DFT results

trigonal La2YBi3 [No. 164] by r²SCAN+rVV10 → d_NN(Y–Bi) 3.19 Å, d_NN(La–Bi) 3.29 Å
orthorhombic Zr2As2TeS [No. 44] by DFT (r2SCAN) → Zr 4d orbital occupancy per atom 2.9, As 4s orbital occupancy per atom 1.6, occupied As 4s band centre relative to E_F -10.71 eV, As 4p orbital occupancy per atom 3.5, occupied As 4p band centre relative to E_F -2.80 eV, Te 5s orbital occupancy per atom 1.7
orthorhombic Nb2Pd [No. 69] by DFT (r2SCAN) → reflectance (λ = 450 nm) 59 %, reflectance (λ = 550 nm) 65 %, reflectance (λ = 633 nm) 67 %, reflectance (λ = 650 nm) 67 %
Mg2Pd8Bi [Immm] by DFT (r2SCAN) → Pd-4d N(E_F) per eV per Pd atom 0.24, Bi-6s N(E_F) per eV per Bi atom 0.060, Bi-6p N(E_F) per eV per Bi atom 0.52
orthorhombic Ti3B4 [No. 71] by DFT (r2SCAN) → average Bader volume of Ti 9.3 Å³, average Bader volume of B 10.0 Å³
tetragonal BaIn4Sn2 [No. 136] by DFT (r2SCAN) → interband part of Im ε(ω) at a photon energy of 0.5 eV 135, interband part of Im ε(ω) at a photon energy of 0.75 eV 75, interband part of Im ε(ω) at a photon energy of 1 eV 59, interband part of Im ε(ω) at a photon energy of 1.25 eV 57, interband part of Im ε(ω) at a photon energy of 1.5 eV 49, interband part of Im ε(ω) at a photon energy of 2 eV 26
triclinic Rb4BiPu3O12 [No. 2] by r²SCAN+U → average Bader volume of Rb 23.1 Å³, average Bader volume of Bi 18.4 Å³, average Bader volume of Pu 14.4 Å³, average Bader volume of O 15.0 Å³
tetragonal Hf2TaZn [No. 123] by DFT (r2SCAN) → interband part of Im ε(ω) at a photon energy of 3 eV 14, interband part of Im ε(ω) at a photon energy of 5 eV 10
tetragonal LaAg4Ga8 [No. 139] by DFT (r2SCAN) → atomic volume 18.5 Å³/atom
YPt4Ga [Cmcm] by DFT (r2SCAN) → ΔH_f -0.90 eV atom⁻¹
tetragonal FeNi3 [No. 123] by DFT (r2SCAN) → Fe 3d orbital occupancy per atom 6.7, occupied Fe 3d band centre relative to E_F -3.09 eV, Ni 3d orbital occupancy per atom 8.8, occupied Ni 3d band centre relative to E_F -2.34 eV
trigonal Rb3As2Br9 [No. 164] by r²SCAN+rVV10 → calculated direct gap E_g^dir 2.00 eV
RbTlFeCl4 [P-1] by r²SCAN+U+rVV10 → magnetic moment 0.00 μB per atom
hexagonal Ba3LaTc2O9 [No. 194] by DFT (r2SCAN) → Ba 5p orbital occupancy per atom 5.9, occupied Ba 5p band centre relative to E_F -12.46 eV, La 5d orbital occupancy per atom 1.3, occupied La 5d band centre relative to E_F -3.86 eV, La 4f orbital occupancy per atom 0.3, occupied La 4f band centre relative to E_F -2.95 eV
tetragonal BaLa2MgCo [No. 123] by DFT (r2SCAN) → Ba-5d N(E_F) per eV per Ba atom 0.95, La-5d N(E_F) per eV per La atom 0.76, La-4f N(E_F) per eV per La atom 0.070, Co-3d N(E_F) per eV per Co atom 0.50
tetragonal Ru2PdGa3 [No. 123] by DFT (r2SCAN) → average imaginary part of the interband relative permittivity (800–2500 nm) 22
rhombohedral LaNiPdZn [No. 160] by DFT (r2SCAN) → CIELAB lightness 82, redness (a*) -2, CIELAB b* 5, C* (CIELAB color) 5
MnV2O6 [C2/m] by r²SCAN+U → ΔH_f -2.33 eV atom⁻¹; vs measured: formation enthalpy -477.9 kcal/mol (298 K, calorimetry)
monoclinic NiGeP3 [No. 9] by DFT (r2SCAN) → P 3p orbital occupancy per atom 3.4, occupied P 3p band centre relative to E_F -5.30 eV
triclinic RbAg2OsBr8 [No. 2] by r²SCAN+rVV10 → magnetic moment 0.00 μB per atom
CaLaPdSi2 [C2/m] by DFT (r2SCAN) → elastic tensor component C44 48.8 GPa, elastic tensor component C55 47.6 GPa, elastic tensor component C66 38.2 GPa, elastic tensor component C15 -6.1 GPa, elastic tensor component C25 0.7 GPa, elastic tensor component C35 -11.0 GPa
tetragonal Zr4AgZn5 [No. 123] by DFT (r2SCAN) → bulk resistivity times mean free path along the axis where the product is largest 72.0 ×10⁻¹⁶ Ω m²
orthorhombic TmRhGe [No. 62] by DFT (r2SCAN) → real part of the dielectric constant at a wavelength of 633 nm 5.0, dielectric loss factor ε″ at 633 nm wavelength 13
orthorhombic TlEuCl3 [No. 63] by r²SCAN+rVV10 → density of states effective mass for electrons 0.31 m0, 300 K effective density of conduction-band states N_C 4.4e+18 cm^-3, splitting between the lowest CB and the next like-spin CB 0.71 eV, exchange splitting between the conduction band minima of the two spin channels 0.20 eV, m_h 26 m0, density of states effective mass of holes 23 m0